| Compound | Space group | Functional | N(E_F) including spin-orbit coupling [per eV per atom] |
|---|---|---|---|
| monoclinic KI2Br6 | C2/c, monoclinic | r²SCAN+rVV10 | 0.29 |